With r2SCAN+rVV10, we obtain for orthorhombic Sr3In2As4 (No. 58) a 5s orbital population per In atom (occupied states) of 1.1, a centroid of the occupied In 5s PDOS (E_VBM = 0) of -5.97 eV, a 5p orbital population per In atom (occupied states) of 1.8, a 4s orbital population per As atom (occupied states) of 1.7, a centroid of the occupied As 4s PDOS (E_VBM = 0) of -10.11 eV and a 4p orbital population per As atom (occupied states) of 4.3.

Calculations on La2IrCuSn4 (Amm2) with r2SCAN meta-GGA yield a 5d orbital population per La atom (occupied states) of 2.1, a normalized first moment of the occupied La 5d projected density of states about E_F of -2.24 eV, a 4f orbital population per La atom (occupied states) of 0.2, a normalized first moment of the occupied La 4f projected density of states about E_F of -1.49 eV, a 5d orbital population per Ir atom (occupied states) of 8.2 and a normalized first moment of the occupied Ir 5d projected density of states about E_F of -2.62 eV.

With r2SCAN+rVV10, we obtain for monoclinic Y2Ag3GeTe6 (No. 12) a 4d orbital population per Ag atom (occupied states) of 9.9, a normalized first moment of the occupied Ag 4d projected density of states about E_F of -4.00 eV, a 4d orbital population per Y atom (occupied states) of 1.9, a 4s orbital population per Ge atom (occupied states) of 1.8, a normalized first moment of the occupied Ge 4s projected density of states about E_F of -7.37 eV and a 4p orbital population per Ge atom (occupied states) of 2.1.

With r2SCAN meta-GGA, we obtain for SrIrGeSi2 (I4mm) a 3p orbital population per Si atom (occupied states) of 2.8 and a normalized first moment of the occupied Si 3p projected density of states about E_F of -3.69 eV.

With r2SCAN meta-GGA, we obtain for Y3Pd2Al4 (C2/m) a 4d orbital population per Y atom (occupied states) of 2.0, a normalized first moment of the occupied Y 4d projected density of states about E_F of -2.21 eV, a 4d orbital population per Pd atom (occupied states) of 9.3, a normalized first moment of the occupied Pd 4d projected density of states about E_F of -3.34 eV, a 3p orbital population per Al atom (occupied states) of 2.3 and a normalized first moment of the occupied Al 3p projected density of states about E_F of -2.31 eV.

Calculations on orthorhombic YMnGa2 (No. 63) with r2SCAN meta-GGA yield a 4d orbital population per Y atom (occupied states) of 2.2, a normalized first moment of the occupied Y 4d projected density of states about E_F of -2.29 eV, a 3d orbital population per Mn atom (occupied states) of 5.5, a normalized first moment of the occupied Mn 3d projected density of states about E_F of -3.10 eV, a 4s orbital population per Ga atom (occupied states) of 1.1 and a normalized first moment of the occupied Ga 4s projected density of states about E_F of -6.70 eV.

With r2SCAN meta-GGA, we obtain for Hf6CoBi2 (P-62m) a 6p orbital population per Bi atom (occupied states) of 3.6 and a normalized first moment of the occupied Bi 6p projected density of states about E_F of -3.87 eV.

With r2SCAN meta-GGA, we obtain for monoclinic La2RuAuIn (No. 11) a 5d orbital population per Au atom (occupied states) of 9.6, a normalized first moment of the occupied Au 5d projected density of states about E_F of -4.77 eV, a 5s orbital population per In atom (occupied states) of 1.2, a normalized first moment of the occupied In 5s projected density of states about E_F of -5.53 eV, a 5p orbital population per In atom (occupied states) of 2.1 and a normalized first moment of the occupied In 5p projected density of states about E_F of -2.52 eV.

With r2SCAN+U, we obtain for trigonal Tl3AgPu2O9 (No. 164) a 6s orbital population per Tl atom (occupied states) of 1.8, a centroid of the occupied Tl 6s PDOS (E_VBM = 0) of -2.58 eV, a 6p orbital population per Tl atom (occupied states) of 0.4, a centroid of the occupied Tl 6p PDOS (E_VBM = 0) of -3.17 eV, a 4d orbital population per Ag atom (occupied states) of 9.7 and a centroid of the occupied Ag 4d PDOS (E_VBM = 0) of -1.78 eV.

With r2SCAN+U, we obtain for KPb2MoF8 (P2/m) a 3p orbital population per K atom (occupied states) of 6.0, a centroid of the occupied K 3p PDOS (E_VBM = 0) of -11.45 eV, a 6s orbital population per Pb atom (occupied states) of 1.9, a centroid of the occupied Pb 6s PDOS (E_VBM = 0) of -5.55 eV, a 6p orbital population per Pb atom (occupied states) of 0.7 and a centroid of the occupied Pb 6p PDOS (E_VBM = 0) of -4.40 eV.

With r2SCAN+rVV10, we obtain for orthorhombic CaLaCuSe3 (No. 62) a 5d orbital population per La atom (occupied states) of 1.9, a 4f orbital population per La atom (occupied states) of 0.2, a centroid of the occupied La 4f PDOS (E_VBM = 0) of -1.70 eV, a 3d orbital population per Cu atom (occupied states) of 9.7, a centroid of the occupied Cu 3d PDOS (E_VBM = 0) of -2.11 eV and a 4p orbital population per Se atom (occupied states) of 4.9.

With r2SCAN meta-GGA, we obtain for monoclinic Li10PbSi2O10 (No. 12) a 6s orbital population per Pb atom (occupied states) of 1.6, a centroid of the occupied Pb 6s PDOS (E_VBM = 0) of -5.88 eV, a 6p orbital population per Pb atom (occupied states) of 1.2, a centroid of the occupied Pb 6p PDOS (E_VBM = 0) of -2.48 eV, a 3p orbital population per Si atom (occupied states) of 0.9 and a centroid of the occupied Si 3p PDOS (E_VBM = 0) of -4.10 eV.